First-principles data

Crystal & Space group & System & Functional & Remark & Result \\
\hline
CH3C(CH)CH2* → CH3C(CH)CH* + H* step on a θ-CuAl2(101) slab with mixed Al/Cu termination & - & - & RPBE//rev-vdW-DF2 & not checked against measurements; the surface itself rearranges & Δ_rE for separately adsorbed species 0.31 eV \\
parallel AbC BccB stacking of a GaSe-prototype InS layer on a SnSe2 layer & - & sites labeled bottom to top, uppercase for anions and lowercase for cations, strained to the same lattice parameter & rev-vdW-DF2 & not checked against measurements & theoretical band gap 0.7 eV \\
hydrolysis of the Ge–O bond of Ge(OH)3-OSiH3 (a cluster model of SiGe oxide) in aqueous solution & - & no added explicit waters, c(etchant) = 1 mol dm⁻³, adduct-free direct pathway & PBE0-D3(BJ)/SMD//B3LYP-D4 & this method missed its lab check & maximum Gibbs energy rise from the reactants or any minimum to a later transition state at 25 °C 103.0 kJ mol⁻¹; log10 of the Eyring rate constant per bond (s⁻¹) in pure water at 25 °C -5.2 \\
zinc-blende GaAs & F-43m & C on As's site next to Te on As's site, charge 0, Cs symmetry, local vibrational mode: the 2nd highest of 3 & r²SCAN & - & ¹²C→¹³C isotope shift of the harmonic frequency for the defect's C atom -20.8 cm-1 \\